Q: What does r²SCAN-D4/SMD//B3LYP-D4 give for the aqueous reaction HF + Al(OH)2(NH2)(H2O) → NH3 + AlF(OH)2(H2O) (undissociated molecules at 1 mol/L in pure water, no explicit solvent) (remark: checked against only a few measurements; the continuum hydrates HF too weakly)?
A: The Gibbs energy of reaction at 25 °C is -31.8 kJ/mol.

Q: What does DLPNO-CCSD(T)/CBS//B3LYP-D4 plus ωB97M-V/SMD solvation give for the reaction H<sub>2</sub>O + GeH(GeH<sub>3</sub>)(SiH<sub>3</sub>)<sub>2</sub> → H<sub>2</sub> + Ge(OH)(GeH<sub>3</sub>)(SiH<sub>3</sub>)<sub>2</sub> in aqueous solution (1 M undissociated species in pure water, implicit solvent only) (remark: checked against only a few measurements)?
A: The Gibbs energy of reaction at 25 °C is 17.6 kJ/mol.

Task: estimate the PBE0-D3(BJ)/SMD//B3LYP-D4 result for the reaction HF + Si(OH)(GeH<sub>3</sub>)<sub>3</sub> → SiF(GeH<sub>3</sub>)<sub>3</sub> + H<sub>2</sub>O in aqueous solution (1 M undissociated species in pure water, implicit solvent only) (remark: checked against only a few measurements; the continuum hydrates HF too weakly).
Answer: Gibbs energy of reaction at 25 °C -29.2 kJ/mol

Q: What does ωB97M-V/SMD//B3LYP-D4 give for the reaction HF + Hf(OH)<sub>3</sub>(OHfF<sub>3</sub>) → HfF<sub>4</sub> + Hf(OH)<sub>4</sub> in aqueous solution (1 M undissociated species in pure water, implicit solvent only) (remark: checked against only a few measurements; the continuum hydrates HF too weakly)?
A: The Gibbs energy of reaction at 25 °C is -31.5 kJ/mol and the electronic energy of reaction is -18.7 kJ/mol.

Task: estimate the PBE0-D3(BJ)/SMD//B3LYP-D4 result for the reaction H<sub>2</sub>O<sub>2</sub> + Si(OH)<sub>2</sub>(NHSiH<sub>3</sub>)(CH<sub>2</sub>SiH<sub>3</sub>) → SiH<sub>3</sub>(NH<sub>2</sub>) + Si(OH)<sub>2</sub>(OOH)(CH<sub>2</sub>SiH<sub>3</sub>) in aqueous solution (1 M undissociated species in pure water, implicit solvent only) (remark: checked against only a few measurements).
Answer: Gibbs energy of reaction at 25 °C -11.2 kJ/mol

Task: estimate the ωB97M-V/SMD//B3LYP-D4 result for the reaction NH<sub>2</sub>OH + SiH<sub>3</sub>(GeH<sub>3</sub>) → GeH<sub>2</sub>(ONH<sub>2</sub>)(SiH<sub>3</sub>) + H<sub>2</sub> in aqueous solution (1 M undissociated species in pure water, implicit solvent only) (remark: checked against only a few measurements).
Answer: Gibbs energy of reaction at 25 °C 13.5 kJ/mol and electronic energy of reaction 15.4 kJ/mol

Task: estimate the LC-ωPBE-D3(BJ)/SMD//B3LYP-D4 result for the solution-phase reaction H<sub>2</sub>O<sub>2</sub> + Si(OH)<sub>3</sub>(Si(GeH<sub>3</sub>)<sub>3</sub>) → H<sub>2</sub>O + Si(OH)<sub>3</sub>(OSi(GeH<sub>3</sub>)<sub>3</sub>) (solvent: water) (1 M undissociated species in pure water, implicit solvent only) (remark: checked against only a few measurements).
Answer: Gibbs energy of reaction at 25 °C -503.8 kJ/mol

Task: estimate the ωB97M-V/SMD//B3LYP-D4 result for the reaction HF + Ge(GeH<sub>3</sub>)<sub>2</sub>(OGeH<sub>3</sub>)<sub>2</sub> → GeF(GeH<sub>3</sub>)(OGeH<sub>3</sub>)<sub>2</sub> + GeH<sub>4</sub> in aqueous solution (1 M undissociated species in pure water, implicit solvent only) (remark: checked against only a few measurements; the continuum hydrates HF too weakly).
Answer: Gibbs energy of reaction at 25 °C -58.3 kJ/mol and electronic energy of reaction -49.3 kJ/mol